Simulation summary

formula  symmetry  method  average volume per atom [A^3/atom]
TaPb2ScO6  P2_1/c  HSE06  13
VGe2 (vanadium digermanide)  I4/mmm  LDA  14